Calculated properties

tetragonal O3SrTi (space group #140), Mo dopant on a Ti site, charge +1, spin 1/2, about C1 symmetry, nucleus: Ti with 6 O at 1.89 to 2.02 Å, 3.92 Å from the atom with the most spin / hybrid DFT (HSE06) (remark: hardly checked against measurements for such a metal; some of the distortion may be the host's own) / smallest-magnitude principal value of the ⁴⁷Ti hyperfine tensor: 1.24 MHz / intermediate-magnitude principal value of the ⁴⁷Ti hyperfine tensor: 1.30 MHz / principal value of A(⁴⁷Ti) with the largest magnitude: 2.42 MHz / core correction A1c to the isotropic ⁴⁷Ti HFCC: 1.28 MHz